DFT results

At the r²SCAN+rVV10 level, Cs6CaS4 (P63mc) shows a distance to the next valence band of 0.13 eV.